Computed values

Task: estimate the HSE06 result for monoclinic lanthanum tantalate.
Answer: net moment 0.00 μB per atom

Task: estimate the r2SCAN result for LiBeP [#160].
Answer: net moment 0.00 μB per atom

Q: What does r2SCAN give for Co2Ni [Pnma]?
A: The net moment is 1.46 μB per atom.

Q: What does r2SCAN give for Co7Ni8Ga [P4/mmm]?
A: The net moment is 1.10 μB per atom.

Task: estimate the r2SCAN+U result for lithium nickelate [#59].
Answer: net moment 0.00 μB per atom

Q: What does r2SCAN+U give for MgNiPt₂O₆ [#146] (remark: the magnetic order is undecided)?
A: The net moment is 0.20 μB per atom.

Task: estimate the HSE06 result for CaCoTi₂O₆ [#137] (remark: the magnetic order is undecided).
Answer: net moment 0.00 μB per atom

Q: What does r2SCAN+rVV10 give for TiTe₅ [#63]?
A: The net moment is 0.00 μB per atom.

Q: What does r2SCAN give for Gd₈W₇Mo₅O₄₈ [#1] (remark: the magnetic order is undecided)?
A: The net moment is 0.00 μB per atom.

Q: What does r2SCAN give for PON [I-43m]?
A: The net moment is 0.00 μB per atom.

Task: estimate the r2SCAN result for Nb₆PtGe [#200] (remark: the magnetic order is undecided).
Answer: net moment 0.18 μB per atom

Q: What does r2SCAN give for MgZnAl₂Sb₂Te₂ [#4]?
A: The net moment is 0.00 μB per atom.

Task: estimate the r2SCAN result for Mn₂Co₄GeSi [#123].
Answer: net moment 1.25 μB per atom

Q: What does r2SCAN give for BeWN₂ [#186]?
A: The net moment is 0.00 μB per atom.

Task: estimate the r2SCAN+rVV10 result for SiO(SeO₃) [#4].
Answer: net moment 0.00 μB per atom

Q: What does r2SCAN+U give for AgPdCrO₄ [#62]?
A: The net moment is 0.00 μB per atom.

Q: What does r2SCAN give for HfMnFe₄ [#216]?
A: The net moment is 1.92 μB per atom.

Q: What does HSE06 give for Si₅C₂N₄ [#185]?
A: The net moment is 0.00 μB per atom.

Task: estimate the r2SCAN result for HfNb6Mo5 [P-3m1].
Answer: net moment 0.00 μB per atom

Task: estimate the r2SCAN result for MgHgAu₄O₈ [#13].
Answer: net moment 0.00 μB per atom

Task: estimate the r2SCAN result for Ge₂N₃H [#176].
Answer: net moment 0.00 μB per atom

Task: estimate the r2SCAN result for Dy₂Ni₂PbSb [#115] (remark: 4f moments left out).
Answer: net moment 0.00 μB per atom

Task: estimate the r2SCAN result for TlInF₆ [#31].
Answer: net moment 0.00 μB per atom

Task: estimate the r2SCAN result for NaBa₂SrTi₂Ta₂O₁₂ [#115].
Answer: net moment 0.00 μB per atom

Task: estimate the r2SCAN result for ZnScGaS₄ [#82].
Answer: net moment 0.00 μB per atom

Task: estimate the r2SCAN+rVV10 result for BaAlGe [P-6m2].
Answer: net moment 0.00 μB per atom

Q: What does r2SCAN+rVV10 give for NaMg₄Ag₃Sb₄ [#215]?
A: The net moment is 0.00 μB per atom.

Task: estimate the r2SCAN result for Cu2BeSiS4 [I-4].
Answer: net moment 0.00 μB per atom

Q: What does r2SCAN+rVV10 give for CdAl2Te4 [Pmm2]?
A: The net moment is 0.00 μB per atom.

Task: estimate the r2SCAN result for MgTc₂B₂ [#127].
Answer: net moment 0.00 μB per atom

Q: What does r2SCANh give for CuAu-ordered Ga₀.₅Al₀.₅As?
A: The net moment is 0.00 μB per atom.

Task: estimate the r2SCAN result for Sr₂La₂HgZnTl₂ [#115].
Answer: net moment 0.00 μB per atom